First-principles data

* Cu3Al (R-3m): r2SCAN interband contribution to ε_2 at 3 eV 13, interband contribution to ε_2 at 5 eV 7.9
* LiErSn (P6_3mc): r2SCAN interband contribution to ε_2 at 3 eV 10, interband contribution to ε_2 at 5 eV 9.2
* Pd4Cu3Au2 (C2/m): r2SCAN interband contribution to ε_2 at 3 eV 11, interband contribution to ε_2 at 5 eV 5.3
* Ca3Zn9Ge2 (Immm): r2SCAN interband contribution to ε_2 at 0.5 eV 89, interband contribution to ε_2 at 0.75 eV 60, interband contribution to ε_2 at 1 eV 47, interband contribution to ε_2 at 1.25 eV 34, interband contribution to ε_2 at 1.5 eV 28, interband contribution to ε_2 at 2 eV 22
* Y6CuSe3S2 (C2/m): r2SCAN interband contribution to ε_2 at 3 eV 3.8, interband contribution to ε_2 at 5 eV 5.5
* CaPd4SnP2 (P4/mmm): r2SCAN interband contribution to ε_2 at 3 eV 9.4, interband contribution to ε_2 at 5 eV 5.6
* Zr5Ru6In (Immm): r2SCAN interband contribution to ε_2 at 0.5 eV 25, interband contribution to ε_2 at 0.75 eV 23, interband contribution to ε_2 at 1 eV 24, interband contribution to ε_2 at 1.25 eV 29, interband contribution to ε_2 at 1.5 eV 28, interband contribution to ε_2 at 2 eV 23
* AgIn4Sn (Fddd): r2SCAN interband contribution to ε_2 at 3 eV 6.1, interband contribution to ε_2 at 5 eV 1.7
* Co2TiIn (Fm-3m): r2SCAN interband contribution to ε_2 at 0.5 eV 16, interband contribution to ε_2 at 0.75 eV 19, interband contribution to ε_2 at 1 eV 19, interband contribution to ε_2 at 1.25 eV 15, interband contribution to ε_2 at 1.5 eV 16, interband contribution to ε_2 at 2 eV 24
* Zr3Cu4Sn4 (I-42m): r2SCAN interband contribution to ε_2 at 0.5 eV 0.62, interband contribution to ε_2 at 0.75 eV 9.5, interband contribution to ε_2 at 1 eV 20, interband contribution to ε_2 at 1.25 eV 31, interband contribution to ε_2 at 1.5 eV 32, interband contribution to ε_2 at 2 eV 20
* Pt2TiAl (Pmmn): r2SCAN interband contribution to ε_2 at 0.5 eV 37, interband contribution to ε_2 at 0.75 eV 40, interband contribution to ε_2 at 1 eV 29, interband contribution to ε_2 at 1.25 eV 27, interband contribution to ε_2 at 1.5 eV 28, interband contribution to ε_2 at 2 eV 20
* Ba2Au6Sn3 (P-62m): r2SCAN interband contribution to ε_2 at 3 eV 10, interband contribution to ε_2 at 5 eV 5.4
* Cu4Au3Ga4 (P1): r2SCAN interband contribution to ε_2 at 0.5 eV 145, interband contribution to ε_2 at 0.75 eV 114, interband contribution to ε_2 at 1 eV 71, interband contribution to ε_2 at 1.25 eV 46, interband contribution to ε_2 at 1.5 eV 25, interband contribution to ε_2 at 2 eV 11
* LiFePt6 (Fm-3m): r2SCAN interband contribution to ε_2 at 3 eV 14, interband contribution to ε_2 at 5 eV 5.1
* Y4Ru3Au (P4/mmm): r2SCAN interband contribution to ε_2 at 0.5 eV 81, interband contribution to ε_2 at 0.75 eV 46, interband contribution to ε_2 at 1 eV 29, interband contribution to ε_2 at 1.25 eV 20, interband contribution to ε_2 at 1.5 eV 14, interband contribution to ε_2 at 2 eV 12
* Zr2NbIn (P4/mmm): r2SCAN interband contribution to ε_2 at 3 eV 20, interband contribution to ε_2 at 5 eV 11
* La3Cu4In2 (C2/m): r2SCAN interband contribution to ε_2 at 3 eV 8.8, interband contribution to ε_2 at 5 eV 7.2
* SrNiRhSn2 (P4/nmm): r2SCAN interband contribution to ε_2 at 0.5 eV 53, interband contribution to ε_2 at 0.75 eV 50, interband contribution to ε_2 at 1 eV 37, interband contribution to ε_2 at 1.25 eV 30, interband contribution to ε_2 at 1.5 eV 24, interband contribution to ε_2 at 2 eV 12
* La2CoIn (P4/mmm): r2SCAN interband contribution to ε_2 at 0.5 eV 41, interband contribution to ε_2 at 0.75 eV 25, interband contribution to ε_2 at 1 eV 24, interband contribution to ε_2 at 1.25 eV 29, interband contribution to ε_2 at 1.5 eV 29, interband contribution to ε_2 at 2 eV 25
* Ti5GaAl4 (P4/mmm): r2SCAN interband contribution to ε_2 at 3 eV 13, interband contribution to ε_2 at 5 eV 11
* Au7Sb (C2/m): r2SCAN interband contribution to ε_2 at 0.5 eV 80, interband contribution to ε_2 at 0.75 eV 69, interband contribution to ε_2 at 1 eV 58, interband contribution to ε_2 at 1.25 eV 35, interband contribution to ε_2 at 1.5 eV 25, interband contribution to ε_2 at 2 eV 16
* MgPd2Zn2 (C2/m): r2SCAN interband contribution to ε_2 at 0.5 eV 37, interband contribution to ε_2 at 0.75 eV 45, interband contribution to ε_2 at 1 eV 39, interband contribution to ε_2 at 1.25 eV 25, interband contribution to ε_2 at 1.5 eV 17, interband contribution to ε_2 at 2 eV 9.2
* Nb3Ni3Rh2 (Pmmm): r2SCAN interband contribution to ε_2 at 3 eV 21, interband contribution to ε_2 at 5 eV 11
* Ba2PdPt4In3 (P-4m2): r2SCAN interband contribution to ε_2 at 0.5 eV 64, interband contribution to ε_2 at 0.75 eV 54, interband contribution to ε_2 at 1 eV 30, interband contribution to ε_2 at 1.25 eV 20, interband contribution to ε_2 at 1.5 eV 14, interband contribution to ε_2 at 2 eV 12
* LaGa6 (P4/nbm): r2SCAN interband contribution to ε_2 at 0.5 eV 38, interband contribution to ε_2 at 0.75 eV 54, interband contribution to ε_2 at 1 eV 54, interband contribution to ε_2 at 1.25 eV 39, interband contribution to ε_2 at 1.5 eV 35, interband contribution to ε_2 at 2 eV 33
* Y2Pt8B (Amm2): r2SCAN interband contribution to ε_2 at 3 eV 13, interband contribution to ε_2 at 5 eV 7.0
* Ag2ICl2 (Immm): r2SCAN+rVV10 interband contribution to ε_2 at 3 eV 0.19, interband contribution to ε_2 at 5 eV 2.7
* Sr6Ag2Al (Fmmm): r2SCAN interband contribution to ε_2 at 3 eV 3.8, interband contribution to ε_2 at 5 eV 3.0
* Sr2La4Bi3N2 (I4/mmm): r2SCAN+rVV10 interband contribution to ε_2 at 0.5 eV 5.1, interband contribution to ε_2 at 0.75 eV 0.90, interband contribution to ε_2 at 1 eV 0.80, interband contribution to ε_2 at 1.25 eV 5.2, interband contribution to ε_2 at 1.5 eV 5.9, interband contribution to ε_2 at 2 eV 6.1
* KRh2Se4 (P2/m): r2SCAN+rVV10 interband contribution to ε_2 at 3 eV 9.3, interband contribution to ε_2 at 5 eV 6.1
* Sc2HfGe2 (P4/mbm): r2SCAN interband contribution to ε_2 at 0.5 eV 37, interband contribution to ε_2 at 0.75 eV 50, interband contribution to ε_2 at 1 eV 29, interband contribution to ε_2 at 1.25 eV 19, interband contribution to ε_2 at 1.5 eV 11, interband contribution to ε_2 at 2 eV 16
* Mg5InAl (C2/c): r2SCAN interband contribution to ε_2 at 0.5 eV 96, interband contribution to ε_2 at 0.75 eV 67, interband contribution to ε_2 at 1 eV 57, interband contribution to ε_2 at 1.25 eV 71, interband contribution to ε_2 at 1.5 eV 49, interband contribution to ε_2 at 2 eV 20